compound & symmetry & theory & remark & energy of mixing from MgGeZn2O4 and MgGeZn2S4 in the Pmm2 structure [meV/atom] \\
\hline
orthorhombic MgGeZn$_2$SO$_3$ & No. 25 & MACE-MPA-0 (machine-learned potential) & doubtful: the cell and its end members may not have kept one structure & 34.85 \\